Tl2TbHoSe4 [P2/m, No. 10] was studied in r2SCAN+rVV10 shifted to the HSE06 gap, where its nb(589 nm) equals 2.94, its index of refraction for a-polarized light (589 nm) equals 2.94 and its refractive index n for 589 nm light polarised normal to (001) equals 3.06.
Bi2GeO5 [C2/c, No. 15] was studied in r2SCAN shifted to the HSE06 gap + spin-orbit coupling, where its refractive index for 589 nm light polarised at an angle of 47° to the a-axis equals 2.29, its nb(589 nm) equals 2.30 and its refractive index (589 nm, 15° from c) equals 2.35.
Within r2SCAN+rVV10 shifted to the HSE06 gap, Cs2SiBrCl5 [I4mm, No. 107] is found to have an ordinary refractive index at 589 nm of 1.77 and a refractive index nc at 589 nm of 1.79.
Within r2SCAN+rVV10 shifted to the HSE06 gap, TcCl2F2 [Immm, No. 71] is found to have an index of refraction for a-polarized light (589 nm) of 2.55, a nb(589 nm) of 2.14 and a refractive index nc at 589 nm of 1.97.
Within r2SCAN+rVV10 shifted to the HSE06 gap, Zr2Te4O11Br2 [P-1, No. 2] is found to have a real part of the refractive index at 589 nm with the electric field 27° off the b axis of 2.09, a refractive index for 589 nm light polarised at an angle of 41° to the a-axis of 2.20 and a refractive index for 589 nm light polarised at an angle of 53° to the a-axis of 2.35.
BaMn(PO4)ClF [P21/c, No. 14] was studied in r2SCAN+U shifted to the HSE06 gap, where its index of refraction for 589 nm light polarized perpendicular to the bc-plane equals 1.74, its nb(589 nm) equals 1.89 and its refractive index nc at 589 nm equals 1.90.
BaCaCdAs2 [Cmc21, No. 36] was studied in r2SCAN+rVV10 shifted to the HSE06 gap, where its index of refraction for a-polarized light (589 nm) equals 3.83, its nb(589 nm) equals 4.08 and its refractive index nc at 589 nm equals 3.53.
Sr2ZnPN [P21/m, No. 11] was studied in r2SCAN shifted to the HSE06 gap, where its refractive index (589 nm, 5° from c) equals 2.74, its refractive index at 589 nm nearly normal to the bc plane equals 3.05 and its nb(589 nm) equals 3.32.
Within r2SCAN shifted to the HSE06 gap, La2CuInS5 [Pnma, No. 62] is found to have an index of refraction for a-polarized light (589 nm) of 3.25, a nb(589 nm) of 3.00 and a refractive index nc at 589 nm of 3.13.
Within r2SCAN shifted to the HSE06 gap + spin-orbit coupling, BiHP4O12 [P-1, No. 2] is found to have a refractive index for 589 nm light polarised at an angle of 30° to the a-axis of 1.70, a real part of the refractive index at 589 nm with the electric field 44° off the b axis of 1.71 and a real part of the refractive index at 589 nm with the electric field 48° off the b axis of 1.74.
Within r2SCAN shifted to the HSE06 gap, K2PbZr3O8 [R3m] is found to have an ordinary refractive index at 589 nm of 2.02 and a refractive index nc at 589 nm of 1.87.
gammas-lithium iron silicate was studied in r2SCAN+U shifted to the HSE06 gap, where its refractive index for 589 nm light polarised at an angle of 18° to the a-axis equals 1.71, its refractive index (589 nm, 58° from c) equals 1.72 and its nb(589 nm) equals 1.72.
TlReF6 [C2/m, No. 12] was studied in r2SCAN shifted to the HSE06 gap, where its refractive index for 589 nm light polarised at an angle of 4° to the a-axis equals 1.05, its nb(589 nm) equals 1.41 and its 589 nm index of refraction with vibration direction nearly normal to (001) equals 1.67.
U2NpO6 [P-3m1, No. 164] was studied in r2SCAN+U shifted to the HSE06 gap, where its ordinary refractive index at 589 nm equals 2.75 and its refractive index nc at 589 nm equals 2.98.
Sr2ScBi2 [Ibam] was studied in r2SCAN+rVV10 shifted to the HSE06 gap, where its index of refraction for a-polarized light (589 nm) equals 3.43, its nb(589 nm) equals 3.28 and its refractive index nc at 589 nm equals 3.39.
Rb2MnI4 [P21/m, No. 11] was studied in r2SCAN+U+rVV10 shifted to the HSE06 gap, where its nb(589 nm) equals 1.87, its refractive index at 589 nm nearly normal to the bc plane equals 1.88 and its refractive index (589 nm, 6° from c) equals 1.88.
C28H28Br2N2O12 [P-1, No. 2] was studied in r2SCAN+rVV10 shifted to the HSE06 gap, where its refractive index for 589 nm light polarised at an angle of 7° to the a-axis equals 1.57, its principal refractive index at 589 nm approximately along b* equals 1.91 and its refractive index (589 nm, 13° from c) equals 2.18.
C2H5Cl3O [Pca21, No. 29] was studied in r2SCAN+rVV10 shifted to the HSE06 gap, where its index of refraction for a-polarized light (589 nm) equals 1.63, its nb(589 nm) equals 1.63 and its refractive index nc at 589 nm equals 1.58.
Within r2SCAN+rVV10 shifted to the HSE06 gap, Na3Dy2SbTe6 [C2/m, No. 12] is found to have a refractive index n for 589 nm light polarised normal to (001) of 3.18, a nb(589 nm) of 3.74 and an index of refraction for a-polarized light (589 nm) of 3.77.
BaSm2NiO5 [Immm, No. 71] was studied in r2SCAN+U shifted to the HSE06 gap, where its index of refraction for a-polarized light (589 nm) equals 2.08, its nb(589 nm) equals 2.06 and its refractive index nc at 589 nm equals 2.11.
Within r2SCAN+rVV10 shifted to the HSE06 gap, UO2(H2PO2)2·H2O [P21/c] is found to have a refractive index (589 nm, 16° from c) of 1.65, a nb(589 nm) of 1.72 and a refractive index for 589 nm light polarised at an angle of 50° to the a-axis of 1.75.
NaAcBe2H8 [P-3, No. 147] was studied in r2SCAN shifted to the HSE06 gap, where its ordinary refractive index at 589 nm equals 1.87 and its refractive index nc at 589 nm equals 1.85.
Within r2SCAN+U shifted to the HSE06 gap, NiAu2F8 [P21/c] is found to have a nb(589 nm) of 1.58, a refractive index for 589 nm light polarised at an angle of 52° to the a-axis of 1.83 and a refractive index (589 nm, 32° from c) of 1.86.
Ba4As2Te [I41/amd] was studied in r2SCAN+rVV10 shifted to the HSE06 gap, where its ordinary refractive index at 589 nm equals 3.05 and its refractive index nc at 589 nm equals 3.64.
Within r2SCAN+rVV10 shifted to the HSE06 gap, KTaSBr4 [C2, No. 5] is found to have a refractive index for 589 nm light polarised at an angle of 30° to the a-axis of 2.22, a refractive index (589 nm, 10° from c) of 2.26 and a nb(589 nm) of 2.41.
K2BiSbS4 [P2/m, No. 10] was studied in r2SCAN+rVV10 shifted to the HSE06 gap, where its refractive index n for 589 nm light polarised normal to (001) equals 2.96, its index of refraction for a-polarized light (589 nm) equals 3.33 and its nb(589 nm) equals 3.34.
zinc metasilicate ilmenite was studied in r2SCAN shifted to the HSE06 gap, where its ordinary refractive index at 589 nm equals 1.82 and its refractive index nc at 589 nm equals 1.85. Experimentally, ZnSiO3 (amorphous) has a refractive index of 1.65 (at 589 nm).
Within r2SCAN+U shifted to the HSE06 gap, Li2MnV(P2O7)2 [P1] is found to have a real part of the refractive index at 589 nm with the electric field 42° off the b axis of 1.68, a refractive index for 589 nm light polarised at an angle of 34° to the a-axis of 1.80 and a real part of the refractive index at 589 nm with the electric field 49° off the b axis of 2.66.
Within r2SCAN shifted to the HSE06 gap, CsHS2O7 [P-1, No. 2] is found to have a refractive index for 589 nm light polarised at an angle of 35° to the a-axis of 1.53, a real part of the refractive index at 589 nm with the electric field 14° off the b axis of 1.54 and a refractive index (589 nm, 22° from c) of 1.57.
Within r2SCAN+rVV10 shifted to the HSE06 gap, SrEu2I6 [P-31m] is found to have an ordinary refractive index at 589 nm of 1.89 and a refractive index nc at 589 nm of 1.86.
Within r2SCAN shifted to the HSE06 gap, KLiS2O7 [P-1, No. 2] is found to have a real part of the refractive index at 589 nm with the electric field 20° off the b axis of 1.57, a refractive index for 589 nm light polarised at an angle of 34° to the a-axis of 1.58 and a refractive index (589 nm, 37° from c) of 1.58.
Within r2SCAN+U shifted to the HSE06 gap, TlNiPdF5 [Imma] is found to have an index of refraction for a-polarized light (589 nm) of 1.77, a nb(589 nm) of 1.83 and a refractive index nc at 589 nm of 1.82.